Simulation summary

r²SCAN run on monoclinic ordered Ge0.4375Si0.5625 in Cm finished: unit-cell edge length a = 12.98 angstrom, unit-cell edge length b = 3.917 angstrom, unit-cell parameter c = 13.55 angstrom, β (conventional cell) = 100.1 deg
r²SCAN run on monoclinic Hf4CN3 in C2/m, neutral N vacancy (site 4 of 4), pure-element reservoirs, 48-atom supercell (remark: doubtful) finished: ΔEf = 3.31 eV